Computed values

When the (11-20) rhombohedral Mg2YPd4Al surface (space group R-3m) (6.8 Å thick film) is calculated with r²SCAN, the surface formation energy is 1.2 J m⁻².
When the point defect W(V) in tetragonal YVO4 (space group I41/amd) (1 of 6 replaced) is calculated with r²SCAN (remark: doubtful: two programs disagree under PBEsol), the ⟨d⟩ from the doped site to its 4 NNs is 1.783 Å.